DFT results

Si (space group Fd$\bar{3}$m), ordered C-for-Si substitution (1 per 32 Si sites), I$\bar{4}$3m Si$_{31}$C cell, zero net charge, [111] tensile loading, transverse and shear stresses relaxed / HSE06 on r²SCAN geometries (remark: not checked against measurements; a rough estimate, from a coarse k-mesh; earlier instabilities weren't tested) / theoretical tensile strength (estimated at the strain of the r2SCAN stress peak): 22.9 GPa
AlN (aluminum nitride) (space group P6$_{3}$mc), ordered Mn-for-Al substitution (1 per 8 Al sites), wurtzite phase, neutral Al$_{7}$MnN$_{8}$ cell with P3m1 symmetry, under uniaxial tensile stress in the [0001] direction / r²SCAN (remark: not checked against measurements; earlier instabilities weren't tested) / theoretical tensile strength, taken at the first true-stress peak: 39.3 GPa / critical engineering strain ε$_{c}$ at peak tensile stress: 16.2 % / relative change in theoretical tensile strength σ$_{th}$ vs. the pure host: -8.0 %
GaAs (space group F-43m), ordered alloy with Cd on 1 of 8 Ga sites, neutral Ga7CdAs8 cell of symmetry F-43m, in tension along [111], other stresses relaxed / RPBE (remark: not checked against measurements; earlier instabilities weren't tested) / theoretical tensile strength, taken at the first true-stress peak: 8.47 GPa / critical engineering strain ε$_{c}$ at peak tensile stress: 14.1 % / relative change in theoretical tensile strength σ$_{th}$ vs. the pure host: -11.5 %
Te solute occupying a host-atom site in the Σ5 (210)/[001] symmetric tilt GB of fcc Cu, one Te atom per 0.14 nm² of GB area, tension normal to the GB at 0 K, lateral lattice parameters fixed, 30-site bicrystal, minimum width 3.6 Å, GB spacing 12 Å / RPBE (remark: not checked against measurements; usually a few % past an instability) / theoretical tensile strength from the maximum of the normal stress–strain curve: 7.6 GPa
O interstitial at the Σ9 [1$\bar{1}$0](114) symmetrical tilt boundary in bcc Mo, one O atom per 0.21 nm² of GB area, tension normal to the GB at 0 K, lateral lattice parameters fixed, 36-site bicrystal, minimum width 4.5 Å, GB spacing 14 Å / r²SCAN (remark: not checked against measurements; usually a few % past an instability) / theoretical tensile strength from the maximum of the normal stress–strain curve: 21.8 GPa
LiTaO3 (space group R3c), LiNbO3-type structure, in tension along [0001], other stresses relaxed / RPBE (remark: the same calculation in r2SCAN missed its lab check; in r2SCAN an instability sets in before the peak) / theoretical tensile strength, taken at the first true-stress peak: 22.2 GPa
cubic Al (space group Fm$\bar{3}$m), [100] tensile test at a constant confining pressure of 8 GPa, other stresses relaxed, stress and strain measured from the hydrostatically compressed state / RPBE (remark: not checked against measurements; in r2SCAN an instability sets in before the peak) / theoretical tensile strength, taken at the first true-stress peak: 19.7 GPa / critical engineering strain ε$_{c}$ at peak tensile stress: 40 %
the Σ9 (114)[1-10] symmetric tilt grain boundary in bcc W, pulled along its normal at 0 K with the lateral lattice held, 34-site bicrystal 4.5 Å across at its narrowest with boundaries 13 Å apart, 450 eV cutoff / RPBE (remark: not checked against measurements; usually a few % past an instability) / theoretical tensile strength from the maximum of the normal stress–strain curve: 31.2 GPa
GaN (space group P63mc), wurtzite structure, in tension along [2-1-13], other stresses relaxed / r²SCAN (remark: this method missed its lab check) / theoretical tensile strength, taken at the first true-stress peak: 37.6 GPa / σ$_{ideal}$/E: 0.134